titanium phosphide (Fm-3m), in the AlP lattice | HSE06 | N(E) within ~0.2 eV of E_F: 0.531 states/eV per atom | Fermi velocity averaged over the Fermi surface: 6.473 10⁵ m/s
Co1 La2 Sn1 (R3m) | LDA (remark: doubtful: the average over energy may be far from the value at the Fermi level itself, and can even change the other way) | N(E) within ~0.2 eV of E_F: 0.959 states/eV per atom